| compound | system | method | remark | result |
|---|---|---|---|---|
| low-density amorphous InGaZnO4 (5.53 g/cm³) | Zn atom (bonded to 3 O; 2.61 Å from the defect) at interstitial H (charge -1; as a hydroxyl; nearest metals Zn at 2.6 Å, In at 2.8 Å, Ga at 2.9 Å, Ga at 2.9 Å and In at 3.1 Å) | DFT (r2SCAN) | such values missed their lab check; a learned potential made the glass; it may ionize in a larger cell; metals trap two of the electrons, and in HSE06 such forms are almost never as stable as charge +1 | ⁶⁷Zn quadrupolar coupling constant C_Q 24.3 MHz; EFG asymmetry parameter η 0.59 |
| 4H-SiC | pair made of the carbon self-interstitial and nitrogen at an interstitial site (C_i–N_i), 4H polytype, charge -1, on the C site with 4 Si at 1.89 Å, atom: N with 1 C at 1.45 Å and 2 Si at 1.65 to 1.71 Å, part of the defect | HSE06 ΔSCF on r2SCAN geometries | such values missed their lab check | N 1s core-level binding energy shift relative to substitutional N on the C site in charge state +1 -2.88 eV |